Simulation summary

Na2SiN2 (C2/m) (with the lattice vectors of Na2CN2) was studied in DFT-HSE06 (remark: doubtful), where its harmonic mean of the directional hole effective masses equals 1.602 m_e.
POF (P21) ([001] axis strained uniaxially by +2.4%) was studied in DFT (LDA) (remark: doubtful), where its harmonic mean of the directional hole effective masses equals 1.266 m_e.
C10H10O4Te2 (P-1) (at 0.5 GPa) was studied in r²SCAN+D3(BJ), where its harmonic mean of the directional hole effective masses equals 1.090 m_e.
Within vdW-DF-C09, molybdenum(VI) oxide-II (P21/m) (remark: doubtful) is found to have a harmonic mean of the directional hole effective masses of 1.622 m_e.
Ga3AlN2P2 (Pm) was studied in DFT-r2SCAN, where its harmonic mean of the directional hole effective masses equals 0.417 m_e and its median optical excitation energy equals 5.649 eV.
Within rSCAN, Al4PAs3 (Amm2) (on the lattice of Ga4PAs3) is found to have a harmonic mean of the directional hole effective masses of 0.285 m_e.
Within GLLB-SC, SnBi4S7 (Cm) is found to have a harmonic mean of the directional hole effective masses of 0.543 m_e.
36H-silicon carbide (P3m1) (strained +6.75% in shear between [0001] and [11-20]) was studied in DFT-r2SCAN (remark: doubtful: the result may have an error that comes from the set-up or the analysis), where its harmonic mean of the directional hole effective masses equals 1.030 m_e. When SiC (6H, P63mc) is measured, the hole mass is 1 m_e (p-type, Hall measurements).
Al2Ti2O7 (C2/c) was studied in DFT-r2SCAN (remark: doubtful), where its harmonic mean of the directional hole effective masses equals 2.886 m_e.
Sc3InS6 (Cmc21) was studied in DFT-r2SCAN, where its harmonic mean of the directional hole effective masses equals 0.652 m_e.
Within rev-vdW-DF2, sulfur (S) (P21/c) (at 8 GPa) (remark: doubtful) is found to have a harmonic mean of the directional hole effective masses of 1.135 m_e.
Within optB88-vdW, C6H18AlCl3N2 (Pnma) ([100] axis strained uniaxially by +2%) (remark: doubtful) is found to have a harmonic mean of the directional hole effective masses of 3.252 m_e.
Within TASK, P4SeO7 (P-1) (remark: doubtful) is found to have a harmonic mean of the directional hole effective masses of 2.005 m_e.
Within DFT-PBEsol, Rb2NbO3F (I4mm) is found to have a harmonic mean of the directional hole effective masses of 1.644 m_e.
Within DFT-r2SCAN, CsK2AsO4 (I-42m) ([110] axis strained uniaxially by -0.5%) (remark: doubtful) is found to have a harmonic mean of the directional hole effective masses of 3.639 m_e.
Cs4HgP2 (R-3m) was studied in vdW-DF-cx, where its harmonic mean of the directional hole effective masses equals 0.947 m_e, its polycrystalline shear modulus in the Voigt-Reuss-Hill approximation equals 6.43 GPa, its isotropic Young's modulus in the Voigt–Reuss–Hill (VRH) scheme equals 17.40 GPa, its c11 equals 30.97 GPa and its c12 equals 17.59 GPa.
Within HLE16, ZrTi2Pt3Si3 (P3m1) (+2% biaxial strain in the (0001) plane) is found to have a harmonic mean of the directional hole effective masses of 0.723 m_e.
Within rVV10, C8H14O4 (P1) (biaxial ε_∥ = -0.5%, (010) plane) (remark: doubtful: the cell may not be fully relaxed) is found to have a harmonic mean of the directional hole effective masses of 4.558 m_e.
C10H18Br2N4O2Sn (P-1) was studied in r²SCAN+D3(BJ) (remark: doubtful), where its harmonic mean of the directional hole effective masses equals 3.910 m_e.
CdZrSi2O7 (C2) was studied in MS2, where its harmonic mean of the directional hole effective masses equals 2.091 m_e.
C3H5N3O8 (Cmc21) (at 8 GPa) was studied in HSE06+D3(BJ) (remark: doubtful), where its harmonic mean of the directional hole effective masses equals 3.748 m_e.
SrInCuS2Se (Cmcm) was studied in AK13, where its harmonic mean of the directional hole effective masses equals 1.603 m_e.
Within DFT (LDA), PtS (P42/mmc) (+1.5% biaxial strain in the (001) plane) is found to have a harmonic mean of the directional hole effective masses of 0.356 m_e, an energy difference ΔE with respect to the unstrained lattice of 4.059 meV/atom and an average of the two in-plane principal stresses (tension taken as positive) of 2.367 GPa.
Within rev-vdW-DF2, AlSbSe (P21/m) is found to have a harmonic mean of the directional hole effective masses of 0.697 m_e, a polycrystalline shear modulus in the Voigt-Reuss-Hill approximation of 12.09 GPa, an isotropic Young's modulus in the Voigt–Reuss–Hill (VRH) scheme of 29.94 GPa and a Hill-averaged Poisson ratio of 0.239.